{"formula": "Al3Sc", "sg": "Pm-3m", "case": "S at an interstitial site (S_i), preferred site, S with 5 neighboring Al, host Al displaced from regular lattice positions, S referenced to gas-phase S2", "xc": "DFT-r2SCAN", "remark": "not checked against measurements", "solution energy (without zero-point energy) [eV]": 1.48, "solution energy (with zero-point energy) [eV]": 1.49}